Computed values

formula  space group  case  theory  remark  result
Si8 Ti1 V1 W2  P4/mmm  -  PET-OMat-S (machine-learned potential)  -  VRH shear modulus G 129.2 GPa; Young's modulus E in the Hill approximation 312.0 GPa; c11 272.4 GPa; c12 161.1 GPa; c13 90.81 GPa; c33 371.1 GPa
Fe1 Ir6 Nb1  P-6m2  -  GGA-PBEsol  not the ground state  bulk modulus K 327 GPa
stannite ZnAg2SnTe4  -  -  r²SCAN  -  formation energy -0.25 eV atom⁻¹
Nb4 V1 Zn1  Amm2  -  PET-OMAD-S (machine-learned potential)  -  average volume per atom 16.2 Å³/atom
Co2 Fe1 Ru1 Sc2 Zr2  I4mm  -1.2% biaxial strain in the (001) plane  r²SCAN  -  a-axis lattice constant 4.438 angstrom; c lattice constant 12.64 angstrom; ρ_calc 7.297 g/cm³; average nearest-neighbour interatomic distance 2.709 angstrom; minimum distance from Sc to its nearest neighbors 2.732 angstrom; longest center-to-vertex distance in the Sc coordination polyhedron 3.175 angstrom
Pb2Sn2HgTe5  Cm  -  GGA-PBEsol  -  average volume per atom 31.7 Å³/atom
Rh2ZnIn  P4/mmm  +2% biaxial strain in the (110) plane  LDA  -  lowest optical phonon frequency at Γ (imaginary shown as negative) 112.5 cm⁻¹
L12 Ni3Co  Pm-3m  +2.4% biaxial strain in the (001) plane  r²SCAN  doubtful: the cells may be in different spin or electronic states, so their differences needn't come from the stated change  average volume per atom 10.7 Å³/atom